Computed values

- a-HfO2 with 6.7 F/nm², reaction F* + Hf(MeCp)2Me(OMe) → OMe* + Hf(MeCp)2MeF (Hf(MeCp)2Me(OMe) = methoxo(methyl)bis(methylcyclopentadienyl)hafnium), supercell area 1.19 nm², p_gas = 10 Pa: transition-state theory on r2SCAN+rVV10 (remark: not checked against measurements; one patch of a glass that a learned potential made; the slab has a lower form) Arrhenius activation energy of desorption of the gaseous product (250 °C) 1.04 eV, log10 of the prefactor of desorption of the gaseous product in s⁻¹ (250 °C) 19.3, log10 of the rate constant of desorption of the gaseous product in s⁻¹ (250 °C) 9.3